First-principles data

r2SCAN's bands fitted to HSE06's (with spin-orbit coupling) gives In3GaN4 [Cm] an input bandgap (HSE06+SOC) of 1.02 eV.
Meep, on r2SCAN predicts that Pd2Te [Cmc21] has a wire grid polarizer contrast ratio at 365 nm of 23.9 dB and a wire-grid transmittance T at λ = 365 nm of 65 %.
r2SCANh gives alpha-PbO2-type GeO$_2$ [Pbcn] a total (electronic + ionic) dielectric constant of 12.5. As measured, GeO2 (phase not stated) has a static permittivity of 7.44 (in the basal plane, 298 K, infrared).
r2SCAN, for one domain at 0 K predicts that cubic MgO [F$\bar{4}$3m] has a magnitude of the longitudinal piezoelectric coefficient d$_{33}$ along c of 0.0 pC/N.
G0W0@r2SCAN gives Ba2N [R-3m] a quasiparticle band narrowing at the Fermi energy (G₀W₀ on top of r²SCAN) of -1 %, an occupied quasiparticle bandwidth from one-shot GW on r2SCAN of 3.11 eV and a quasiparticle renormalization factor Z at E$_F$ from G₀W₀ on top of r²SCAN of 0.616.
r2SCAN+rVV10 predicts that the (11$\bar{2}$6) rhombohedral CdGa$_4$As$_4$S surface [R3m] (remark: may be polar) has a surface formation energy of 1.03 J/m^2.
DFT (r2SCAN) predicts that orthorhombic Y$_2$CuGaGe$_2$ [Pmm2] has a ρ$_{calc}$ of 6.33 g/cm3, an energy above the lowest-energy combination of other phases of -4 meV atom⁻¹, an atomisation energy per atom of 4.56 eV atom⁻¹ and a total density of states (TDOS) at E$_F$ of 0.38 per eV per atom.
DFT (LDA) gives rhombohedral Y$_4$Sb$_3$ [R$\bar{3}$m] a bulk elastic modulus of 64 GPa.